Simulation summary

bare W(110) versus amorphous Si3N4 with 4.3 NH2 and 4.3 NH per nm², initial uptake of dicarbonyl(methylcyclopentadienyl)(nitrosyl)molybdenum after the inhibitor aniline (100 Pa; a full layer wherever it stays), precursor at 10 Pa | transition-state theory on r2SCAN+rVV10 (no better than guessing on published processes) (remark: this method missed its lab check on sticking probabilities; first steps on ideal surfaces, not a film's selectivity; one patch of a glass that a learned potential made; the slab has a lower form; this approach missed its lab check on selectivity; uptake on W(110) may be too high) | log10[uptake rate on W(110) / uptake rate on Si3N4] at 150 °C 11.4 | log10[uptake rate on W(110) / uptake rate on Si3N4] at 250 °C 10.3 | log10[uptake rate on W(110) / uptake rate on Si3N4] at 350 °C 9.5